Within r²SCAN ΔSCF on r²SCAN+rVV10 geometries, a C atom (bonded to 3 H and C) of intact adsorbed acetic acid on clean NiAl(110) surface (coverage = 1.08/nm2) (remark: its lab check passed, but had no case like this; at best metastable, as a reacted form is lower; the hole is probably overscreened in this small cell; a charge-transfer final state, so the main line may lie higher) is found to have a binding energy of the C 1s photoemission line (zero at the Fermi level, calibrated using one measured line) of 286.43 eV.